According to GGA-PBEsol, a neutral vacant iridium site (site 3 of 4) in Cu1 Ir9 V2 [P4/mmm, #123] (48-atom cell) has a DOS near E_F (about ±0.4 eV) of 0.821 states/eV per atom.
According to HSE, LiSb3O8 [P21/c] has a theoretical max. energy gap near E_F of 2.969 eV and a theoretical energy separation between the highest filled and lowest empty states of 2.969 eV.